Computed values

an extra Bi atom in amorphous Ti37Al27C36 (relaxed from the largest voids, mean over sites) was studied in r²SCAN (remark: a learned potential made the glass), where its m_Bi at the local minimum equals 0 Bohr magnetons and its nearest-neighbor distance of Bi in the relaxed structure equals 2.73 angstrom.